[DFT-PBE] lutetium niobate (P-4m2): E_form = -2.94 eV atom⁻¹
[RPBE] LaYTa2O8 (C2) (remark: doubtful: it includes the strain energy of another functional's geometry): E_form = -3.04 eV atom⁻¹
[DFT-PBE] BaSrZr2O6 (P4/mmm) (remark: doubtful): E_form = -3.28 eV atom⁻¹
[DFT-PBE] iron monosilicide (P6/mmm): E_form = -0.31 eV atom⁻¹ [lab value: FeSi (P213): formation enthalpy = -80.3 kJ/mol (298 K)]
[DFT-PBEsol] Ba3PbHf2O9 (P4/mmm): E_form = -2.87 eV atom⁻¹
[rev-vdW-DF2] Ge2NF (Aem2): E_form = -0.47 eV atom⁻¹
[DFT-PBE] ordered Nb0.5Ta0.5 (Pm-3m): E_form = 0.00 eV atom⁻¹
[DFT-PBEsol] TaNbCN (P31m): E_form = -0.83 eV atom⁻¹
[PET-OMAD-S (machine-learned potential)] ordered Ta0.5Nb0.5Ru (P4/mmm): E_form = -0.26 eV atom⁻¹
[DFT-r2SCAN] Ta2NbN3 (P-62m): E_form = -1.36 eV atom⁻¹
[TPSS] GeSSe (P3m1) (remark: doubtful: it includes the strain energy of another functional's geometry): E_form = -0.17 eV atom⁻¹
[PET-MAD-S 1.6 (machine-learned potential)] Ga3AlN2P2 (Cm): E_form = -0.41 eV atom⁻¹
[DFT (LDA)] Sr2Zr2Ni3O8 (I4/mmm) (remark: doubtful: it includes the strain energy of another functional's geometry): E_form = -2.22 eV atom⁻¹
[DFT-PBEsol] Hf2ZrTiSe8 (I-42m): E_form = -1.02 eV atom⁻¹
[optB88-vdW] 1T-titanium ditelluride (P-3m1): E_form = -0.73 eV atom⁻¹ [lab value: formation enthalpy = -50.9 kcal/mol]
[SCAN] beta-MgPd3 (Pm-3m): E_form = -0.50 eV atom⁻¹